DFT results

With PBE, we obtain for a SiGe₃(112̄0) slab (space group P3m1) (4.0-Å-thick slab passivated with hydrogen) an IP of 5.46 eV. Calculations on the (112̄0) facet of SiC (silicon carbide) (space group R3̄m) (t_film = 7.7 Å) with PET-OMat-S (machine-learned potential) yield a surface energy σ of 2.53 J/m^2. In the lab, SiC (hexagonal, P63mc) shows a mean surface energy of 3 J/m². With PBEsol, we obtain for Y substituting for Zr (site 3 of 3) in Hf3Zr2Sn (space group Pmm2) (1 in 8) a DOS near EF (about ±0.4 eV) of 0.958 states/eV per atom. With PBEsol, we obtain for a MoSiC₂(112̄0) slab (space group P6₃mc) (t_film = 7.7 Å) a surface energy σ of 2.09 J/m^2. With PBEsol, we obtain for Cl incorporated on the N sublattice in TaMoCN (space group P6̄m2) (1 of 8 replaced) a unit-cell parameter a of 3.678 Å, a lattice parameter c of 4.337 Å, an average distance from the impurity site to the 5 nearest atoms of 2.648 Å and an atomic volume change ΔΩ/Ω0 of 4.894 %. With PBEsol, we obtain for the (110) surface of Ru2CoSn (space group Fm-3m) (4.3 Å film) a surface energy σ of 1.73 J/m^2. Calculations on the (100) surface of Ag2HgSiTe4 (space group I-42m) (9.4 Å film) with rev-vdW-DF2 yield an IP of 5.19 eV. Calculations on a thortveitite-type magnesium pyroarsenate(110) slab (t_film = 15.3 Å) with PBE (remark: doubtful: it includes the strain energy of another functional's geometry) yield a surface energy σ of 0.42 J/m^2. Calculations on In substituting for Cd (4-fold site) in CdSc2O4 (space group R3m) (1 in 4) with PBEsol yield a substitution energy E_sub of 0.58 eV. Calculations on a neutral Si-on-Ir antisite defect in IrNi₃Si₄ (space group Pm) (32-atom supercell, referenced to the pure elements) with PBE yield a formation energy of 2.99 eV. Calculations on the (101̄0) facet of ZrN (zirconium nitride) (space group P6₃/mmc) (t_film = 11.1 Å) with PBE yield a work function Φ of 3.41 eV. In experiments on ZrN (Fm-3m), the work function is 3.9 eV. Calculations on the (100) surface of HfTiN (space group Pmn21) (7.9 Å film) with BLYP yield a work function Φ of 2.38 eV. Calculations on a two-dimensional crystal of MoSeTe (space group R3m) (2-layer) with SevenNet-0+D3(BJ) (machine-learned potential) yield a cleavage energy of 0.58 J/m^2. With PBE, we obtain for the (001) surface of Cu2Sb (space group P4/nmm) (6.1 Å film) (remark: doubtful) a DOS near EF (about ±0.2 eV) of 0.375 states/eV per atom. Calculations on a Ga₃P₂As(112̄0) slab (space group P3m1) (t_film = 3.9 Å) with LDA yield an E_vac − E_CBM of 3.82 eV. Calculations on Ba substituting for La in KLaTi2O6 (space group P4/mmm) (1 in 4) with PBEsol (remark: doubtful) yield a total spin magnetic moment of the cell of 0.301 Bohr magnetons and a largest local magnetic moment (spin contribution) of 0.020 Bohr magnetons. Calculations on the (100) surface of Si3C2Ge (space group Imm2) (4.8 Å film) with PBE yield a work function Φ of 5.05 eV. Calculations on Ga₇P₄Sb₃ (space group R3) with PBE yield a conduction-band effective mass of 0.04 m_0. With PBEsol, we obtain for the (11-20) surface of GaAlN2 (space group R3m) (6.3 Å film) a theoretical smallest valence-to-conduction band gap at the same k-point of 2.154 eV. With PBEsol, we obtain for IrPd3 (space group Pm-3m) a theoretical density of 14.81 g/cm^3, an average distance from each atom to its closest neighbor of 2.727 Å, a unit-cell parameter a of 3.857 Å, a mean separation ⟨d⟩ between palladium and its 12 closest neighbors of 2.727 Å and a mean separation ⟨d⟩ between iridium and its 12 closest neighbors of 2.727 Å. Calculations on a Si₄C(100) slab (space group I4̄m2) (t_film = 3.5 Å) with PET-OMat-S (machine-learned potential) yield a surface energy σ of 0.95 J/m^2. Calculations on a Pb₂SeS(110) slab (space group P4/mmm) (t_film = 12.2 Å) with MACE-MPA-0 (machine-learned potential) yield a surface energy σ of 0.13 J/m^2. With r²SCAN, we obtain for Bi incorporated on the Mo sublattice (site 3 of 4) in Mo₄Se₃Te₅ (space group Pm) (1 of 8 replaced) a DOS near EF (about ±0.4 eV) of 0.398 states/eV per atom. With PBEsol, we obtain for MnP-type nickel monosilicide (space group Pnma) a formation energy from the elements of -0.59 eV per atom. In experiments on NiSi (Pnma), the formation enthalpy is -89.6 kJ/mol (298 K). Calculations on a (110) film of AlP (about 8 Å thick, with N for the outermost P) with HSE06 yield a theoretical band-gap energy of 1.39 eV. Calculations on Ge incorporated on the B sublattice in cristobalite-type boron phosphate (1 of 5 replaced) with PBE yield a total spin magnetic moment of the cell of 1 Bohr magnetons and a largest local magnetic moment (spin contribution) of 0.244 Bohr magnetons. Calculations on a two-dimensional crystal of MoSe₂ (molybdenum diselenide) with PBEsol yield an IP of 5.36 eV. With r²SCAN+rVV10, we obtain for ScGe₂SbS₅ (space group P3m1) a mean atomic volume of 21.2 A^3/atom. With r²SCAN, we obtain for Al₂PSb (space group P3m1) a mean atomic volume of 24.7 A^3/atom. With HSE06@PBE, we obtain for a rutile germanium dioxide(100) slab (t_film = 11.2 Å) a theoretical smallest valence-to-conduction band gap at the same k-point of 3.501 eV. Experiment gives bulk GeO2 (rutile, P42/mnm) a band gap of 4.68 eV. Calculations on a neutral Se vacancy (site 1 of 3) in a sheet of Sb4SSe5 (20-atom cell) with HSE06 yield an IP of 4.69 eV. With MACE-MPA-0 (machine-learned potential), we obtain for HfGeO₄ (hafnium germanate) (space group P2/c) a formation energy from the elements of -2.68 eV per atom.